Computed values

rocksalt InTe / hybrid DFT (HSE06) / density of states within about 0.4 eV of the Fermi level 0.400 states/eV per atom
HfSeTe [P3m1], bromine replacing selenium (BrSe) (site 1 of 4), 1-in-16 replacement / BEEF-vdW / density of states within about 0.4 eV of the Fermi level 0.286 states/eV per atom
AsHf [R3m] / optB86b-vdW / density of states within about 0.4 eV of the Fermi level 0.295 states/eV per atom
CuInO₃ [R3m], fluorine replacing oxygen (FO) (site 3 of 3), 1-in-21 replacement / DFT (r2SCAN) / density of states within about 0.4 eV of the Fermi level 0.403 states/eV per atom
Al₅Mo [C2/c] / hybrid DFT (HSE06) / density of states within about 0.4 eV of the Fermi level 0.220 states/eV per atom
Fe₄Pd₃Pt [Cmmm], neutral palladium vacancy (VPd) (site 1 of 3), 32-atom supercell / DFT (PBEsol) / density of states within about 0.4 eV of the Fermi level 0.792 states/eV per atom / spin polarisation near the Fermi level -54.85 % / net spin moment of the cell 51.93 μB / largest spin moment on one atom 2.964 μB
AuCuSi [F4̄3m], neutral oxygen at an interstitial site (Oᵢ), 24-atom supercell / BEEF-vdW / density of states within about 0.4 eV of the Fermi level 0.335 states/eV per atom
AlC₂Nb₂W [P3m1], molybdenum replacing tungsten (MoW) (3-fold site), 1-in-8 replacement / HSE12s (remark: doubtful: the cells may differ in a second way, such as a distortion that only some of them made, so their differences needn't come from the stated change) / density of states within about 0.4 eV of the Fermi level 0.340 states/eV per atom
AlHf₃N [Cmcm], bismuth replacing hafnium (BiHf) (15-fold site), 1-in-18 replacement / DFT (r2SCAN) / density of states within about 0.4 eV of the Fermi level 0.469 states/eV per atom
Ti2Ga [I4/mmm], neutral Ti-on-Ga antisite, 27-atom cell / DFT-LDA / density of states within about 0.4 eV of the Fermi level 1.063 states/eV per atom
AlAuCaSr [Amm2], neutral calcium vacancy (VCa), 24-atom supercell / hybrid DFT (HSE06) / density of states within about 0.4 eV of the Fermi level 0.603 states/eV per atom
Si₁₀Ta₂W₃ [C2/m] / mTASK / density of states within about 0.4 eV of the Fermi level 0.204 states/eV per atom
CN₄Ta₅ [P6̄m2], phosphorus replacing nitrogen (PN) (site 2 of 2), 1-in-16 replacement / DFT (r2SCAN) / density of states within about 0.4 eV of the Fermi level 0.296 states/eV per atom
CuNiSn₄ [P4/mmm] / r2SCAN+SOC / density of states within about 0.4 eV of the Fermi level 0.380 states/eV per atom
Pd₃Sb₂ [Ibam], neutral antimony vacancy (VSb), 30-atom supercell / DFT (r2SCAN) / density of states within about 0.4 eV of the Fermi level 0.408 states/eV per atom
Al₂Co₂Ge [P3̄m1], neutral germanium vacancy (VGe), 30-atom supercell / DFT (r2SCAN) / density of states within about 0.4 eV of the Fermi level 0.587 states/eV per atom / spin polarisation near the Fermi level -25.65 % / net spin moment of the cell 5.249 μB / largest spin moment on one atom 0.892 μB
Se₈Sn₂TaV [P1̄] / HSE06+D3(BJ) (remark: doubtful: the average over energy may be far from the value at the Fermi level itself, and can even change the other way) / density of states within about 0.4 eV of the Fermi level 0.114 states/eV per atom
Al₃RhRu₃Ti [P4mm] / hybrid DFT (HSE06) / density of states within about 0.4 eV of the Fermi level 0.336 states/eV per atom
AgO₂RbSTl₄ [P4/mmm] / DFT (r2SCAN) / density of states within about 0.4 eV of the Fermi level 0.153 states/eV per atom
As₂BiPd₇ [Fmmm], silver replacing palladium (AgPd) (4-fold site), 1-in-21 replacement / DFT (PBEsol) / density of states within about 0.4 eV of the Fermi level 0.470 states/eV per atom
AsNi₅Si [P4/mmm], phosphorus replacing arsenic (PAs), 1-in-4 replacement / DFT (r2SCAN) / density of states within about 0.4 eV of the Fermi level 0.510 states/eV per atom
V2Fe3Ge [P63/mmc], neutral V vacancy, 36-atom cell / DFT (r2SCAN) (remark: doubtful) / density of states within about 0.4 eV of the Fermi level 0.737 states/eV per atom / spin polarisation near the Fermi level 4.79 % / net spin moment of the cell 29.19 μB / largest spin moment on one atom 2.303 μB
Pd3AuSn2Sb6 [R-3] / optB86b-vdW / density of states within about 0.4 eV of the Fermi level 0.450 states/eV per atom
Hf2TiTaN [P4/mmm] / r2SCAN+SOC / density of states within about 0.4 eV of the Fermi level 0.651 states/eV per atom